DFT results

Calculations on GaBF4 (space group I-42m) with r²SCAN+rVV10 yield a cell volume per atom of 15 A^3/atom. With DFT-r2SCAN, we obtain for cubic perovskite F3MgRb (space group Pm-3m, #221) a ρ of 4.14 g/cm3, an energy above the convex hull of competing phases of -17 meV atom⁻¹ and a cohesive energy of the solid of 4.56 eV per atom. With DFT-r2SCAN, we obtain for B2BeCe3Li3 (space group P-62m, #189) a phonon-limited resistivity at 300 K along the most conductive direction (r2SCAN) of 168.57 μΩ cm, a maximum-to-minimum directional resistivity ratio from the r²SCAN functional of 1.9, an electrical resistivity due to phonon scattering at 77 K, calculated with Ziman's formula and the r2SCAN functional of 40.88 μΩ cm, a relative temperature coefficient of the electron-phonon resistivity, d(ln ρ)/dT, at 300 K of 0.37 % per K, a r2SCAN Drude scattering time τ at 300 K of 4.6 fs and an unscreened plasma frequency ωp from the r²SCAN functional of 2.07 eV. With DFT-HSE06, we obtain for MgP2Zn2 (space group P-3m1, #164) a calculated Eg^dir of 2.15 eV.